Compound & Case & Method & Remark & C 1s binding energy (referenced to the vacuum level of the adsorbate-free surface, calibrated to one measured line) [eV] \\
\hline
α-cristobalite SiO$_{2}$(101) surface with 4.9 single silanol groups per nm² & C atom (in C4H12NO3Si; bonded to 3 H and C; one of 3 alike) of the adsorbed product of the step O-SiH2(NHtBu)* + O3 → O-SiH(NHtBu)(OOOH)* (earlier: SiH2(NHtBu)2 binds at O-H and loses NHtBu as tBuNH2), surface concentration Γ = 0.61 nm⁻² & HSE06 ΔSCF on r2SCAN+rVV10 geometries & its lab check passed, but had no case like this; the product may have lower forms & 290.26 \\
bare AlN(10-10) & C atom (in C9H17N2Zr; bonded to 3 H and N; one of 4 alike) of reacted ZrCp(NMe2)3 (split into C9H17N2Zr (on Al and N) and C2H6N (on Al)), coverage 0.59 per nm² & PBEsol ΔSCF on r2SCAN+rVV10 geometries & its lab check passed, but had no case like this; other products may be lower & 290.49 \\
clean monoclinic ZrO$_{2}$($\bar{1}$11) slab & C atom (bonded to 3 H and O) of intact adsorbed SiMe3(OMe), surface concentration Γ = 0.75 nm⁻² & HSE06 ΔSCF on r2SCAN+rVV10 geometries & its lab check passed, but had no case like this; at best metastable, as a reacted form is lower & 291.96 \\
fluorinated anatase TiO$_{2}$ (101) with 5.2 terminal F per nm² plus 5.2 bridging F per nm² & C atom (bonded to 3 H and C; one of 2 alike) of intact adsorbed iPrOH, surface concentration Γ = 0.86 nm⁻² & HSE06 ΔSCF on r2SCAN+rVV10 geometries & its lab check passed, but had no case like this & 291.12 \\